- C_Si + H near the 4H-SiC/SiO2 interface (polar faces), at a depth of 3.8 Å in 4H-SiC, measured from interface 2 between its C face (000-1) and SiO2: HISS (remark: one site in one model; the passivant doesn't stay bonded at the defect; not checked against measurements) energy gain on capture of a free H atom (positive if bound) without change of the charge state 0 2.02 eV, H binding energy E_b (vs. free atom, positive = bound, E_F at the 4H-SiC VBM) 3.64 eV, H binding energy E_b (free-atom reference, positive if bound, E_F at 4H-SiC midgap) 2.02 eV
- an O vacancy with added H near the interface of amorphous HfO2 on amorphous SiO2, 5.5 Å into the amorphous SiO2 from interface 1: r2SCAN meta-GGA (remark: one site in one model; the passivant doesn't stay bonded at the defect; its depth differs with its charge; not checked against measurements) binding energy E_b referenced to an isolated H atom, positive for a bound state, for the Fermi level at the conduction band minimum of amorphous HfO2 2.63 eV
- dangling bond on twofold Si-coordinated N with H added near the Si3N4/Si(001) interface, 3.3 Å into the a-Si3N4 from interface 2: HISS (remark: one site in one model; a lower structure may be missing; not checked against measurements) energy gain on capture of a free H atom (positive if bound) without change of the charge state 0 4.94 eV, binding energy relative to an isolated H atom with the Fermi level at the Si valence band maximum (positive = bound) 4.84 eV, BE relative to gas-phase atomic H (E_F = (E_C + E_V)/2 of Si, positive = favorable binding) 4.14 eV, E_b vs. free H atom (E_F = E_C of Si, positive if bound) 3.44 eV
- N on O's site with added H near the interface of amorphous Al2O3 on amorphous InGaZnO4, 6.5 Å into the amorphous InGaZnO4 from interface 1: r2SCAN meta-GGA (remark: one site in one model; includes a wider rearrangement of the stack; an unsure charge correction; its depth differs with its charge; the passivant doesn't stay bonded at the defect; not checked against measurements) energy gain on capture of a free H atom (positive if bound) without change of the charge state +5 2.56 eV, H binding energy with E_F at the valence band edge of a-InGaZnO4 (free-atom reference, positive = bound) 3.98 eV, energy required to remove the H atom to a free atom, with the Fermi level at midgap of amorphous InGaZnO4 3.23 eV